Computed values

crystal, symmetry, system, theory, remark, electronic density of states near the Fermi level (within about 0.2 eV) [states/eV per atom]
SnPtGe, F4̄3m, "(110) surface, 11.0 Å slab", HSE06, doubtful, 0.303